Computed values

| Formula | Space group | Functional | Formation energy [eV/atom] |
|---|---|---|---|
| Zr2CN | R-3m | PBEsol | -1.47 |
| tetragonal lithium nickel vanadate | P4_322 | HSE06 | -2.19 |
| In4Si2O8(OH)F3 | Pc | r2SCAN | -2.34 |
| EuZnGe | P63/mmc | r2SCAN+rVV10 | -0.68 |